compound; symmetry; functional; formation energy [eV atom⁻¹]
Ge1 Ni1 Ti1; Pnma, No. 62; DFT (PBEsol); -0.75